Computed values

silicon-I, nitrogen substitutional (N$_\text{Si}$), [defect] = 1×10²⁰ cm⁻³, q = +1, ignoring scattering from mobile carriers; r²SCAN + T-matrix and Boltzmann transport (remark: this method missed its lab check on dopants that give free carriers); avg. phonon-defect relaxation rate 1/τ$_{def}$ (f = 1 THz): 0.015 ns⁻¹; avg. phonon-defect relaxation rate 1/τ$_{def}$ (f = 1.5 THz): 0.083 ns⁻¹; avg. phonon-defect relaxation rate 1/τ$_{def}$ (f = 2 THz): 0.31 ns⁻¹; avg. phonon-defect relaxation rate 1/τ$_{def}$ (f = 3 THz): 3.2 ns⁻¹; avg. phonon-defect relaxation rate 1/τ$_{def}$ (f = 4 THz): 29 ns⁻¹; avg. phonon-defect relaxation rate 1/τ$_{def}$ (f = 6 THz): 73 ns⁻¹
3C-SiC (F-43m), Hf on C's site, charge +2, Hf relaxed off the site, like an interstitial beside a vacancy, no free-carrier scattering, 1e20 defects/cm³; HSE06 (partly with r²SCAN force constants) + T-matrix and Boltzmann transport (remark: the same calculation in r2SCAN missed its lab check on dopants that give free carriers; the defect's scattering is probably a little low; from a small supercell, whose images affect the defect strongly); avg. phonon-defect relaxation rate 1/τ$_{def}$ (f = 2 THz): 4.6 ns⁻¹; avg. phonon-defect relaxation rate 1/τ$_{def}$ (f = 3 THz): 67 ns⁻¹; avg. phonon-defect relaxation rate 1/τ$_{def}$ (f = 4 THz): 800 ns⁻¹; avg. phonon-defect relaxation rate 1/τ$_{def}$ (f = 6 THz): 330 ns⁻¹; avg. phonon-defect relaxation rate 1/τ$_{def}$ (f = 8 THz): 230 ns⁻¹; avg. phonon-defect relaxation rate 1/τ$_{def}$ (f = 12 THz): 220 ns⁻¹
cubic boron arsenide, substitutional aluminum on the boron site (Al$_\text{B}$), electrically neutral, 1x10^20 defects/cc; r²SCAN + T-matrix and Boltzmann transport (remark: this method missed its lab check); avg. phonon-defect relaxation rate 1/τ$_{def}$ (f = 1.5 THz): 0.16 ns⁻¹; avg. phonon-defect relaxation rate 1/τ$_{def}$ (f = 2 THz): 0.54 ns⁻¹; avg. phonon-defect relaxation rate 1/τ$_{def}$ (f = 3 THz): 4.7 ns⁻¹; avg. phonon-defect relaxation rate 1/τ$_{def}$ (f = 4 THz): 80 ns⁻¹; avg. phonon-defect relaxation rate 1/τ$_{def}$ (f = 6 THz): 60 ns⁻¹; avg. phonon-defect relaxation rate 1/τ$_{def}$ (f = 8 THz): 29 ns⁻¹
zinc-blende gallium arsenide, substitutional cadmium on the gallium site (Cd$_\text{Ga}$), [defect] = 1×10²⁰ cm⁻³, q = -1, ignoring scattering from mobile carriers; r²SCAN + T-matrix and Boltzmann transport (remark: this method missed its lab check on dopants that give free carriers; the defect's scattering is probably a little low); avg. phonon-defect relaxation rate 1/τ$_{def}$ (f = 0.5 THz): 0.018 ns⁻¹; avg. phonon-defect relaxation rate 1/τ$_{def}$ (f = 1 THz): 0.55 ns⁻¹; avg. phonon-defect relaxation rate 1/τ$_{def}$ (f = 1.5 THz): 32 ns⁻¹; avg. phonon-defect relaxation rate 1/τ$_{def}$ (f = 2 THz): 61 ns⁻¹; avg. phonon-defect relaxation rate 1/τ$_{def}$ (f = 3 THz): 41 ns⁻¹; avg. phonon-defect relaxation rate 1/τ$_{def}$ (f = 4 THz): 2.3 ns⁻¹
zinc-blende Ge$_{0.5}$Si$_{0.5}$ (F$\bar{4}$3m), interstitial boron atom (B$_\text{i}$), ordered host, 1×10²⁰ defects per cm³ in charge state +1, excluding free-carrier scattering; PBEsol (partly with r²SCAN force constants) + T-matrix and Boltzmann transport (remark: the same calculation in r2SCAN missed its lab check on dopants that give free carriers; from a small supercell, whose images affect the defect strongly; the real, disordered material conducts heat much less well); avg. phonon-defect relaxation rate 1/τ$_{def}$ (f = 0.5 THz): 0.0026 ns⁻¹; avg. phonon-defect relaxation rate 1/τ$_{def}$ (f = 1 THz): 0.062 ns⁻¹; avg. phonon-defect relaxation rate 1/τ$_{def}$ (f = 1.5 THz): 0.52 ns⁻¹; avg. phonon-defect relaxation rate 1/τ$_{def}$ (f = 2 THz): 5.1 ns⁻¹; avg. phonon-defect relaxation rate 1/τ$_{def}$ (f = 3 THz): 62 ns⁻¹; avg. phonon-defect relaxation rate 1/τ$_{def}$ (f = 4 THz): 86 ns⁻¹
zinc-blende aluminum phosphide (F$\bar{4}$3m), substitutional arsenic on the phosphorus site (As$_\text{P}$), electrically neutral, 1x10^20 defects/cc; PBEsol (partly with r²SCAN force constants) + T-matrix and Boltzmann transport (remark: the same calculation in r2SCAN missed its lab check); avg. phonon-defect relaxation rate 1/τ$_{def}$ (f = 1 THz): 0.13 ns⁻¹; avg. phonon-defect relaxation rate 1/τ$_{def}$ (f = 1.5 THz): 0.92 ns⁻¹; avg. phonon-defect relaxation rate 1/τ$_{def}$ (f = 2 THz): 5.1 ns⁻¹; avg. phonon-defect relaxation rate 1/τ$_{def}$ (f = 3 THz): 96 ns⁻¹; avg. phonon-defect relaxation rate 1/τ$_{def}$ (f = 4 THz): 46 ns⁻¹; avg. phonon-defect relaxation rate 1/τ$_{def}$ (f = 6 THz): 32 ns⁻¹
alpha-gallium oxide (R$\bar{3}$c), interstitial lithium atom (Li$_\text{i}$), [defect] = 1×10²⁰ cm⁻³, q = +1, ignoring scattering from mobile carriers; HSE06 (partly with r²SCAN force constants) + T-matrix and Boltzmann transport (remark: the same calculation in r2SCAN missed its lab check on dopants that give free carriers; the defect's scattering is probably a little low); avg. phonon-defect relaxation rate 1/τ$_{def}$ (f = 1.5 THz): 0.63 ns⁻¹; avg. phonon-defect relaxation rate 1/τ$_{def}$ (f = 2 THz): 2.0 ns⁻¹; avg. phonon-defect relaxation rate 1/τ$_{def}$ (f = 3 THz): 18 ns⁻¹; avg. phonon-defect relaxation rate 1/τ$_{def}$ (f = 4 THz): 63 ns⁻¹; avg. phonon-defect relaxation rate 1/τ$_{def}$ (f = 6 THz): 57 ns⁻¹; avg. phonon-defect relaxation rate 1/τ$_{def}$ (f = 8 THz): 100 ns⁻¹
ZB indium phosphide, substitutional tungsten on the indium site (W$_\text{In}$), q = +1, S = 2/2, without phonon–carrier scattering, n$_{def}$ = 1×10²⁰ cm⁻³; HSE06 (partly with r²SCAN force constants) + T-matrix and Boltzmann transport (remark: the same calculation in r2SCAN missed its lab check on dopants that give free carriers; the defect's scattering is probably a little low; leaves out scattering by the defect's spin or reorientation); avg. phonon-defect relaxation rate 1/τ$_{def}$ (f = 0.5 THz): 0.022 ns⁻¹; avg. phonon-defect relaxation rate 1/τ$_{def}$ (f = 1 THz): 0.49 ns⁻¹; avg. phonon-defect relaxation rate 1/τ$_{def}$ (f = 1.5 THz): 4.8 ns⁻¹; avg. phonon-defect relaxation rate 1/τ$_{def}$ (f = 2 THz): 19 ns⁻¹; avg. phonon-defect relaxation rate 1/τ$_{def}$ (f = 3 THz): 20 ns⁻¹
c-indium oxide, substitutional copper on the indium site (Cu$_\text{In}$), In position of site symmetry S$_6$, defect charge +2, defect density 1E20/cm³, electron-phonon scattering not included; r²SCAN + T-matrix and Boltzmann transport (remark: this method missed its lab check on dopants that give free carriers; the defect's scattering is probably a little low; sensitive to a small gap between the defect's levels); avg. phonon-defect relaxation rate 1/τ$_{def}$ (f = 0.5 THz): 0.062 ns⁻¹; avg. phonon-defect relaxation rate 1/τ$_{def}$ (f = 1 THz): 0.77 ns⁻¹; avg. phonon-defect relaxation rate 1/τ$_{def}$ (f = 1.5 THz): 2.9 ns⁻¹; avg. phonon-defect relaxation rate 1/τ$_{def}$ (f = 2 THz): 7.1 ns⁻¹; avg. phonon-defect relaxation rate 1/τ$_{def}$ (f = 3 THz): 40 ns⁻¹; avg. phonon-defect relaxation rate 1/τ$_{def}$ (f = 4 THz): 62 ns⁻¹
monoclinic HfO2 (P21/c), As on O's site, threefold O site, charge -1, As relaxed off the site, no free-carrier scattering, 1e20 defects/cm³; r²SCAN + T-matrix and Boltzmann transport (remark: this method missed its lab check on dopants that give free carriers; the defect's scattering is probably a little low; the host's anharmonic force constants fit less well than usual); avg. phonon-defect relaxation rate 1/τ$_{def}$ (f = 1.5 THz): 9.6 ns⁻¹; avg. phonon-defect relaxation rate 1/τ$_{def}$ (f = 2 THz): 74 ns⁻¹; avg. phonon-defect relaxation rate 1/τ$_{def}$ (f = 3 THz): 100 ns⁻¹; avg. phonon-defect relaxation rate 1/τ$_{def}$ (f = 4 THz): 95 ns⁻¹; avg. phonon-defect relaxation rate 1/τ$_{def}$ (f = 6 THz): 140 ns⁻¹; avg. phonon-defect relaxation rate 1/τ$_{def}$ (f = 8 THz): 140 ns⁻¹
wurtzite AlN (P63mc), As on Al's site, neutral, 1e20 defects/cm³; r²SCAN + T-matrix and Boltzmann transport (remark: this method missed its lab check); avg. phonon-defect relaxation rate 1/τ$_{def}$ (f = 2 THz): 3.4 ns⁻¹; avg. phonon-defect relaxation rate 1/τ$_{def}$ (f = 3 THz): 90 ns⁻¹; avg. phonon-defect relaxation rate 1/τ$_{def}$ (f = 4 THz): 290 ns⁻¹; avg. phonon-defect relaxation rate 1/τ$_{def}$ (f = 6 THz): 120 ns⁻¹; avg. phonon-defect relaxation rate 1/τ$_{def}$ (f = 8 THz): 110 ns⁻¹; avg. phonon-defect relaxation rate 1/τ$_{def}$ (f = 12 THz): 120 ns⁻¹
α-germanium, phosphorus substitutional (P$_\text{Ge}$), [defect] = 1×10²⁰ cm⁻³, q = +1, ignoring scattering from mobile carriers; HSE06 (partly with r²SCAN force constants) + T-matrix and Boltzmann transport (remark: the same calculation in r2SCAN missed its lab check on dopants that give free carriers); avg. phonon-defect relaxation rate 1/τ$_{def}$ (f = 0.5 THz): 0.0041 ns⁻¹; avg. phonon-defect relaxation rate 1/τ$_{def}$ (f = 1 THz): 0.068 ns⁻¹; avg. phonon-defect relaxation rate 1/τ$_{def}$ (f = 1.5 THz): 0.42 ns⁻¹; avg. phonon-defect relaxation rate 1/τ$_{def}$ (f = 2 THz): 4.8 ns⁻¹; avg. phonon-defect relaxation rate 1/τ$_{def}$ (f = 3 THz): 30 ns⁻¹; avg. phonon-defect relaxation rate 1/τ$_{def}$ (f = 4 THz): 34 ns⁻¹
ZB indium arsenide, substitutional scandium on the indium site (Sc$_\text{In}$), electrically neutral, 1x10^20 defects/cc; HSE06 (partly with r²SCAN force constants) + T-matrix and Boltzmann transport (remark: the same calculation in r2SCAN missed its lab check); avg. phonon-defect relaxation rate 1/τ$_{def}$ (f = 0.5 THz): 0.13 ns⁻¹; avg. phonon-defect relaxation rate 1/τ$_{def}$ (f = 1 THz): 3.5 ns⁻¹; avg. phonon-defect relaxation rate 1/τ$_{def}$ (f = 1.5 THz): 28 ns⁻¹; avg. phonon-defect relaxation rate 1/τ$_{def}$ (f = 2 THz): 47 ns⁻¹
alpha-gallium nitride, substitutional iron on the gallium site (Fe$_\text{Ga}$), defect conc. 1E20/cm³, zero charge, 5 unpaired e⁻; HSE06 (partly with r²SCAN force constants) + T-matrix and Boltzmann transport (remark: the same calculation in r2SCAN missed its lab check; leaves out scattering by the defect's spin or reorientation); avg. phonon-defect relaxation rate 1/τ$_{def}$ (f = 1 THz): 0.011 ns⁻¹; avg. phonon-defect relaxation rate 1/τ$_{def}$ (f = 1.5 THz): 0.055 ns⁻¹; avg. phonon-defect relaxation rate 1/τ$_{def}$ (f = 2 THz): 0.16 ns⁻¹; avg. phonon-defect relaxation rate 1/τ$_{def}$ (f = 3 THz): 0.66 ns⁻¹; avg. phonon-defect relaxation rate 1/τ$_{def}$ (f = 4 THz): 1.6 ns⁻¹; avg. phonon-defect relaxation rate 1/τ$_{def}$ (f = 6 THz): 5.3 ns⁻¹
rock-salt magnesium oxide, substitutional zirconium on the magnesium site (Zr$_\text{Mg}$), [defect] = 1×10²⁰ cm⁻³, q = +2, ignoring scattering from mobile carriers; r²SCAN + T-matrix and Boltzmann transport (remark: this method missed its lab check on dopants that give free carriers; the defect's scattering is probably a little low); avg. phonon-defect relaxation rate 1/τ$_{def}$ (f = 2 THz): 0.65 ns⁻¹; avg. phonon-defect relaxation rate 1/τ$_{def}$ (f = 3 THz): 4.1 ns⁻¹; avg. phonon-defect relaxation rate 1/τ$_{def}$ (f = 4 THz): 27 ns⁻¹; avg. phonon-defect relaxation rate 1/τ$_{def}$ (f = 6 THz): 180 ns⁻¹; avg. phonon-defect relaxation rate 1/τ$_{def}$ (f = 8 THz): 100 ns⁻¹; avg. phonon-defect relaxation rate 1/τ$_{def}$ (f = 12 THz): 190 ns⁻¹
alpha-alumina (R$\bar{3}$c), substitutional selenium on the oxygen site (Se$_\text{O}$), electrically neutral, 1x10^20 defects/cc; HSE06 (partly with r²SCAN force constants) + T-matrix and Boltzmann transport (remark: the same calculation in r2SCAN missed its lab check); avg. phonon-defect relaxation rate 1/τ$_{def}$ (f = 2 THz): 1.4 ns⁻¹; avg. phonon-defect relaxation rate 1/τ$_{def}$ (f = 3 THz): 12 ns⁻¹; avg. phonon-defect relaxation rate 1/τ$_{def}$ (f = 4 THz): 180 ns⁻¹; avg. phonon-defect relaxation rate 1/τ$_{def}$ (f = 6 THz): 250 ns⁻¹; avg. phonon-defect relaxation rate 1/τ$_{def}$ (f = 8 THz): 180 ns⁻¹; avg. phonon-defect relaxation rate 1/τ$_{def}$ (f = 12 THz): 210 ns⁻¹
diamond (carbon), rhenium substitutional (Re$_\text{C}$), [defect] = 1×10²⁰ cm⁻³, q = -1, ignoring scattering from mobile carriers; PBEsol (partly with r²SCAN force constants) + T-matrix and Boltzmann transport (remark: the same calculation in r2SCAN missed its lab check on dopants that give free carriers; from a small supercell, whose images affect the defect strongly); avg. phonon-defect relaxation rate 1/τ$_{def}$ (f = 4 THz): 170 ns⁻¹; avg. phonon-defect relaxation rate 1/τ$_{def}$ (f = 6 THz): 130 ns⁻¹; avg. phonon-defect relaxation rate 1/τ$_{def}$ (f = 8 THz): 47 ns⁻¹; avg. phonon-defect relaxation rate 1/τ$_{def}$ (f = 12 THz): 54 ns⁻¹; avg. phonon-defect relaxation rate 1/τ$_{def}$ (f = 16 THz): 140 ns⁻¹; avg. phonon-defect relaxation rate 1/τ$_{def}$ (f = 24 THz): 120 ns⁻¹
cubic boron nitride (F$\bar{4}$3m), substitutional tungsten on the boron site (W$_\text{B}$), q = +1, S = 2/2, without phonon–carrier scattering, n$_{def}$ = 1×10²⁰ cm⁻³; HSE06 (partly with r²SCAN force constants) + T-matrix and Boltzmann transport (remark: the same calculation in r2SCAN missed its lab check on dopants that give free carriers; the defect's scattering is probably a little low; leaves out scattering by the defect's spin or reorientation; from a small supercell, whose images affect the defect strongly); avg. phonon-defect relaxation rate 1/τ$_{def}$ (f = 3 THz): 140 ns⁻¹; avg. phonon-defect relaxation rate 1/τ$_{def}$ (f = 4 THz): 260 ns⁻¹; avg. phonon-defect relaxation rate 1/τ$_{def}$ (f = 6 THz): 38 ns⁻¹; avg. phonon-defect relaxation rate 1/τ$_{def}$ (f = 8 THz): 42 ns⁻¹; avg. phonon-defect relaxation rate 1/τ$_{def}$ (f = 12 THz): 82 ns⁻¹; avg. phonon-defect relaxation rate 1/τ$_{def}$ (f = 16 THz): 120 ns⁻¹
alpha-beryllium oxide, substitutional sulfur on the oxygen site (S$_\text{O}$), electrically neutral, 1x10^20 defects/cc; HSE06 (partly with r²SCAN force constants) + T-matrix and Boltzmann transport (remark: the same calculation in r2SCAN missed its lab check); avg. phonon-defect relaxation rate 1/τ$_{def}$ (f = 3 THz): 0.38 ns⁻¹; avg. phonon-defect relaxation rate 1/τ$_{def}$ (f = 4 THz): 1.5 ns⁻¹; avg. phonon-defect relaxation rate 1/τ$_{def}$ (f = 6 THz): 16 ns⁻¹; avg. phonon-defect relaxation rate 1/τ$_{def}$ (f = 8 THz): 120 ns⁻¹; avg. phonon-defect relaxation rate 1/τ$_{def}$ (f = 12 THz): 78 ns⁻¹; avg. phonon-defect relaxation rate 1/τ$_{def}$ (f = 16 THz): 73 ns⁻¹
wurtzite ZnO (P63mc), Hf on Zn's site, charge +2, no free-carrier scattering, 1e20 defects/cm³; r²SCAN + T-matrix and Boltzmann transport (remark: this method missed its lab check on dopants that give free carriers; the defect's scattering is probably a little low; the change in the bonds probably reaches beyond the atoms calculated); avg. phonon-defect relaxation rate 1/τ$_{def}$ (f = 1.5 THz): 90 ns⁻¹; avg. phonon-defect relaxation rate 1/τ$_{def}$ (f = 2 THz): 37 ns⁻¹; avg. phonon-defect relaxation rate 1/τ$_{def}$ (f = 3 THz): 55 ns⁻¹; avg. phonon-defect relaxation rate 1/τ$_{def}$ (f = 4 THz): 44 ns⁻¹
rutile tin dioxide (P4$_2$/mnm), substitutional molybdenum on the tin site (Mo$_\text{Sn}$), [defect] = 1×10²⁰ cm⁻³, q = +2, ignoring scattering from mobile carriers; HSE06 (partly with r²SCAN force constants) + T-matrix and Boltzmann transport (remark: the same calculation in r2SCAN missed its lab check on dopants that give free carriers; the defect's scattering is probably a little low; the change in the bonds probably reaches beyond the atoms calculated); avg. phonon-defect relaxation rate 1/τ$_{def}$ (f = 1.5 THz): 6.6 ns⁻¹; avg. phonon-defect relaxation rate 1/τ$_{def}$ (f = 2 THz): 27 ns⁻¹; avg. phonon-defect relaxation rate 1/τ$_{def}$ (f = 3 THz): 84 ns⁻¹; avg. phonon-defect relaxation rate 1/τ$_{def}$ (f = 4 THz): 77 ns⁻¹; avg. phonon-defect relaxation rate 1/τ$_{def}$ (f = 6 THz): 74 ns⁻¹; avg. phonon-defect relaxation rate 1/τ$_{def}$ (f = 8 THz): 120 ns⁻¹
cubic aluminum antimonide (F$\bar{4}$3m), substitutional boron on the aluminum site (B$_\text{Al}$), electrically neutral, 1x10^20 defects/cc; HSE06 (partly with r²SCAN force constants) + T-matrix and Boltzmann transport (remark: the same calculation in r2SCAN missed its lab check); avg. phonon-defect relaxation rate 1/τ$_{def}$ (f = 0.5 THz): 0.022 ns⁻¹; avg. phonon-defect relaxation rate 1/τ$_{def}$ (f = 1 THz): 0.46 ns⁻¹; avg. phonon-defect relaxation rate 1/τ$_{def}$ (f = 1.5 THz): 5.1 ns⁻¹; avg. phonon-defect relaxation rate 1/τ$_{def}$ (f = 2 THz): 29 ns⁻¹; avg. phonon-defect relaxation rate 1/τ$_{def}$ (f = 3 THz): 80 ns⁻¹
rhombohedral indium gallium zinc oxide (R3m), substitutional gold on the zinc site (Au$_\text{Zn}$), ordered host, 1×10²⁰ defects per cm³ in charge state +1, excluding free-carrier scattering; PBEsol (partly with r²SCAN force constants) + T-matrix and Boltzmann transport (remark: the same calculation in r2SCAN missed its lab check on dopants that give free carriers; the defect's scattering is probably a little low; the real, disordered material conducts heat much less well); avg. phonon-defect relaxation rate 1/τ$_{def}$ (f = 0.5 THz): 0.046 ns⁻¹; avg. phonon-defect relaxation rate 1/τ$_{def}$ (f = 1 THz): 0.91 ns⁻¹; avg. phonon-defect relaxation rate 1/τ$_{def}$ (f = 1.5 THz): 8.7 ns⁻¹; avg. phonon-defect relaxation rate 1/τ$_{def}$ (f = 2 THz): 91 ns⁻¹; avg. phonon-defect relaxation rate 1/τ$_{def}$ (f = 3 THz): 73 ns⁻¹; avg. phonon-defect relaxation rate 1/τ$_{def}$ (f = 4 THz): 70 ns⁻¹
beta-silicon nitride, substitutional scandium on the silicon site (Sc$_\text{Si}$), [defect] = 1×10²⁰ cm⁻³, q = -1, ignoring scattering from mobile carriers; HSE06 (partly with r²SCAN force constants) + T-matrix and Boltzmann transport (remark: the same calculation in r2SCAN missed its lab check on dopants that give free carriers; the defect's scattering is probably a little low; this method makes the pure crystal's conductivity far too high); avg. phonon-defect relaxation rate 1/τ$_{def}$ (f = 2 THz): 1.6 ns⁻¹; avg. phonon-defect relaxation rate 1/τ$_{def}$ (f = 3 THz): 25 ns⁻¹; avg. phonon-defect relaxation rate 1/τ$_{def}$ (f = 4 THz): 78 ns⁻¹; avg. phonon-defect relaxation rate 1/τ$_{def}$ (f = 6 THz): 210 ns⁻¹; avg. phonon-defect relaxation rate 1/τ$_{def}$ (f = 8 THz): 180 ns⁻¹; avg. phonon-defect relaxation rate 1/τ$_{def}$ (f = 12 THz): 130 ns⁻¹